{"compound": "cubic metallic rhodium", "space_group": "#225", "system": "fully relaxed (001)[100] shear deformation", "method": "r2SCAN meta-GGA", "min. Rh-Rh distance at max. stress (neighbors defined at zero strain) [angstrom]": 2.57, "longest Rh–Rh bond length at peak stress (bonds as defined in the unstrained crystal) [angstrom]": 2.94}